## cobalt triphosphide skutterudite
PBEsol results
remark: doubtful
density of states within about 0.4 eV of the Fermi level: 0.050 states/eV per atom

## titanium disulfide [P-3m1, trigonal], nanosheet, 5 monolayers
PBEsol results
density of states within about 0.2 eV of the Fermi level: 0.187 states/eV per atom

## CoNiSi4 [P4/nmm, tetragonal]
PBEsol results
energy of formation: -0.55 eV/atom

## (010) Ga2AlAs3 surface [Imm2, orthorhombic], film thickness 18.1 Å
PBEsol results
theoretical band gap: 0.80 eV

## (11-20) Co2PBr surface [P-6m2, hexagonal], film thickness 9.8 Å
PBEsol results
work function: 4.93 eV

## MgCuO2 [I41/amd], (001) surface, 6.8 Å film
PBE results
work function: 4.49 eV

## MoGeSi [Pnma, orthorhombic]
PBEsol results
density of states within about 0.4 eV of the Fermi level: 0.123 states/eV per atom

## CoMg3ZnO5 [Imm2]
PBE results
density: 4.748 g/cm³
mean distance to the nearest neighbour: 2.120 Å
lattice constant a: 3.003 Å
lattice constant b: 4.265 Å
lattice constant c: 15.14 Å
mean distance from Zn to its 6 nearest neighbours: 2.149 Å